Compound & Symmetry & System & Method & Remark & Result \\
\hline
CH₃NC(CH₃)O + O → CH₃C(O)NCH₂ + OH reaction with all species adsorbed on Ru(101̄5) & - & - & harmonic transition-state theory on r2SCAN+rVV10//rev-vdW-DF2 & the same calculation in rev-vdW-DF2 missed its lab check on barriers & log10 of the forward rate constant in s⁻¹ at 200 °C, per site at unit coverages -4.7; log10 of the forward rate constant in s⁻¹ at 300 °C, per site at unit coverages -1.7; log10 of the forward rate constant in s⁻¹ at 400 °C, per site at unit coverages 0.3; log₁₀(k_−1/s⁻¹), reverse step, per site with θ = 1 for each reacting adsorbate, T = 300 °C 1.0 \\
PdAl(110) slab & P2₁3 & outer planes as cut: Al/AlPd/Pd/Pd at depths of 0.0/0.7/1.4/1.7 Å & RPBE//rev-vdW-DF2 & not checked against measurements & work function Φ 4.43 eV \\
(0001) surface of β-Si₃N₄ with 6.0 OH and 6.0 NH groups per square nanometre & - & reaction MoF6 → MoF5* + F* (opening one of the surface's Si-N bonds), 10 Pa gas pressure, 1.50 nm² cell & transition-state theory on r2SCAN+rVV10 & this method missed its lab check on sticking probabilities; a lower path may exist; includes a surface proton's move; other bonds change too; the slab has a lower form; with estimated vibrations & log10(ν / s⁻¹) of the reaction out of the adsorbed state at 250 °C 13.2; log k (base 10, k in s⁻¹) for the surface reaction from the adsorbed state at 250 °C -13.7 \\
Ge(100)-(2×1), with one H on each dimer atom & - & band of the rock of CH3 bonded to N (mixed with the antisymmetric N-C stretch of CH3 bonded to N; the 3rd highest in wavenumber of 3 such; one mode per cell) at the reacting site after the step Ge-H* + SiMe3(NMe2) → Ge-NMe2* + SiHMe3, 1.3 nm² cell & DFT (PBEsol) & not checked against measurements; the product may have lower forms; rough, from few k-points & IIR per cell (in-plane, x + y) 1.3 km/mol \\
gas-phase reaction Al(CH3)ClF → Al(CH3)Cl + F & - & - & a collision-limit estimate on ωB97M(2)//PBE0-D3(BJ) with Lindemann falloff & not checked against measurements & common logarithm of an upper bound to k in s⁻¹ at 300 °C, N₂ bath gas at 100 Pa -42.5 \\
ligand redistribution WCl₅(g) + SiH₂I₂(g) → WCl₄I(g) + SiH₂ClI(g) & - & - & r2SCAN-D4//ωB97X-D3(BJ) & not checked against measurements; strong spin-orbit coupling is left out & enthalpy of activation at 298 K (doublet pathway, from separated reactants) 50.1 kJ/mol \\
amorphous InGaZnO4 of low density (5.24 g/cm³) & - & In atom (with a share of the trapped electrons; neighbours O at 2.07, 2.12 and 2.23 Å; nearest metal Ga at 2.67 Å; 1.41 Å from the defect) at an O vacancy (charge 0; the missing O was bonded to 1 In, 1 Ga and 1 Zn; nearest metals In at 1.4 Å, Ga at 1.4 Å, Zn at 2.6 Å, Zn at 3.4 Å and Zn at 3.5 Å) & HSE06 ΔSCF on r2SCAN geometries & not checked against measurements; a learned potential made the glass & In 3d core-level shift (CLS) from the mean In binding energy in the pristine film 0.05 eV \\
lone Ru adatom at a step of Cu(100) whose edge runs along a close-packed row & - & - & transition-state theory on r2SCAN+rVV10 & this method missed its lab check on barriers; the adatom is metastable, as it's lower once it enters or rearranges the surface & per-path rate constant for hopping along the foot of the step at 25 °C 310000 s⁻¹; per-path rate constant for hopping along the foot of the step at 100 °C 8e+06 s⁻¹; per-path rate constant for hopping along the foot of the step at 250 °C 3.2e+08 s⁻¹; per-path rate constant for hopping along the foot of the step at 400 °C 2.5e+09 s⁻¹ \\
a-In–Ga–Zn–O with cation ratio In:Ga:Zn = 4:2:3 & - & O atom (neighbours Ga at 1.89 Å (which has 5 O), In at 2.08 Å (6 O), In at 2.12 Å (6 O); 2.73 Å from the defect) at interstitial H (charge -1; as H on metal; nearest metals In at 1.7 Å, In at 2.4 Å, In at 3.1 Å, Zn at 3.3 Å and Zn at 3.6 Å) & HSE06 on r2SCAN geometries & such values missed their lab check; a learned potential made the glass; usually not the lowest form at this charge & electric quadrupole coupling constant C_Q of the O-17 nucleus 3.60 MHz; quadrupole asymmetry parameter η 0.61 \\
zircon-type HfSiO₄ & - & oxygen–hafnium divacancy (V_O–V_Hf), energetically preferred configuration in each charge state & r2SCAN meta-GGA & not checked against measurements & lowest principal value of the force dipole tensor at defect charge q = 0 (positive when it dilates the crystal) -4.9 eV; middle principal value of the elastic dipole tensor Pij at q = 0 (positive = expands the crystal) 9.1 eV; highest principal component of the elastic dipole tensor, P_max (charge state 0, positive for expansion of the host) 20.1 eV \\
polar Pca2₁ Hf₀.₅Zr₀.₅O₂ containing La on 6.25% of cation sites together with compensating O-site vacancies on 1.56% of O sites & - & (001) thin film under -2% biaxial strain, one quasirandom Hf₁₅Zr₁₅La₂O₆₃ supercell & r2SCAN+rVV10 & - & mean Z* of La 4.33 e; mean Z* of Hf 5.23 e; mean Z* of Zr 5.30 e; mean Z* of O -2.65 e \\
isolated AlN(112̄0) slab of 10 cation planes built from the P6_3mc wurtzite phase & - & uncapped, biaxial strain: +2% & r2SCAN+rVV10 & not checked against measurements; the k-mesh can miss a band edge & ionization energy averaged over both surfaces 5.99 eV; electron affinity averaged over both surfaces 2.45 eV; computed band-gap energy (counting any surface states) 3.54 eV \\